First-principles data

low-density amorphous InGaZnO4 (5.24 g/cm³), O atom (bonded to 1 Ga and 2 Zn at 1.82 to 1.94 Å), quenched sample no. 7, free of defects; r2SCAN with semicore states (remark: such values missed their lab check; a learned potential made the glass); quadrupole coupling C_Q of ¹⁷O 4.38 MHz